Relaxed structures from a DFT study of the reaction SiH3Cl* → SiH3* + Cl* on Si-terminated tetragonal WSi2(112) precovered with 4.8 CH3 per nm²

They can include metastable forms and reference structures, such as a clean host or a free molecule. Learned potentials proposed many of the starting structures, and made any amorphous part.

A slab (C6H18Si60W24), relaxed in rev-vdW-DF2 with the first 48 atoms held:
108
Lattice="12.8777 0 0 -3.2607 9.6582 0 0 0 27.5" pbc="T T F"
Si 3.079 3.092 6
Si 9.518 3.092 6
Si -0.154 6.311 6
Si 6.285 6.311 6
Si 3.051 9.531 6
Si 9.49 9.531 6
Si 5.51 2.3 6.67
Si 11.949 2.3 6.67
Si 2.276 5.519 6.67
Si 8.715 5.519 6.67
Si -0.957 8.739 6.67
Si 5.482 8.739 6.67
W 1.479 1.485 7.322
W 7.918 1.485 7.322
W 4.685 4.705 7.322
W 11.124 4.705 7.322
W 1.451 7.924 7.322
W 7.89 7.924 7.322
Si 3.887 0.671 7.973
Si 10.326 0.671 7.973
Si 0.654 3.89 7.973
Si 7.093 3.89 7.973
Si 3.86 7.109 7.973
Si 10.299 7.109 7.973
Si 3.085 3.098 8.643
Si 9.524 3.098 8.643
Si -0.148 6.317 8.643
Si 6.29 6.317 8.643
Si 3.057 9.537 8.643
Si 9.496 9.537 8.643
W 5.493 2.283 9.294
W 11.932 2.283 9.294
W 2.26 5.503 9.294
W 8.699 5.503 9.294
W -0.973 8.722 9.294
W 5.465 8.722 9.294
Si 1.462 1.468 9.946
Si 7.901 1.468 9.946
Si 4.668 4.688 9.946
Si 11.107 4.688 9.946
Si 1.435 7.907 9.946
Si 7.874 7.907 9.946
Si 3.893 0.676 10.616
Si 10.332 0.676 10.616
Si 0.66 3.896 10.616
Si 7.099 3.896 10.616
Si 3.866 7.115 10.616
Si 10.304 7.115 10.616
W 6.283 6.307 11.234
W 3.089 3.1 11.268
W 9.524 3.093 11.258
W -0.145 6.32 11.256
W 3.057 9.538 11.255
W 9.486 9.537 11.264
Si 5.513 2.308 11.903
Si 11.946 2.297 11.886
Si 2.288 5.51 11.898
Si 8.683 5.517 11.905
Si -0.952 8.741 11.884
Si 5.439 8.75 11.871
Si 4.707 4.729 12.738
Si 7.938 7.881 12.657
Si 1.454 1.458 12.829
Si 7.887 1.459 12.823
Si 11.093 4.677 12.78
Si 1.425 7.898 12.782
W 3.908 0.685 13.131
W 0.664 3.908 13.133
W 10.326 7.129 13.138
W 10.364 0.695 13.166
W 7.117 3.929 13.158
W 3.871 7.122 13.166
Si 3.063 3.07 13.866
Si 9.493 3.053 13.862
Si -0.199 6.276 13.856
Si 3.014 9.461 13.878
Si 9.47 9.484 13.875
Si 5.945 8.36 14.2
Si 5.65 2.227 14.526
Si 12.02 2.348 14.514
Si 8.832 5.507 14.507
Si 2.218 5.615 14.524
Si 6.038 5.947 14.486
Si -0.912 8.8 14.506
C 5.607 5.736 16.335
C 5.686 2.064 16.426
C 12.012 2.305 16.416
H 4.807 4.988 16.421
C 9.071 5.459 16.401
C 2.051 5.612 16.428
C -0.921 8.779 16.409
H 10.155 5.387 16.589
H 6.728 1.896 16.744
H 1.033 5.306 16.711
H 2.138 0.138 16.784
H 5.07 1.214 16.755
H 11.321 1.544 16.805
H 0.154 2.092 16.777
H 11.718 3.294 16.802
H 2.255 6.618 16.828
H 5.233 6.68 16.761
H -1.678 8.089 16.81
H 0.073 8.475 16.773
H 5.326 2.979 16.915
H 8.566 4.606 16.878
H 2.76 4.91 16.89
H 6.464 5.389 16.927
H 8.714 6.397 16.855
